Computed values

crystal & theory & valence offset (film less substrate) [eV] & conduction offset (film less substrate) [eV] \\
\hline
film of BiTaO$_{4}$(010) on CoAl$_{2}$O$_{4}$(111) & r²SCAN+rVV10 with HSE06 band edges & -0.96 & -1.84 \\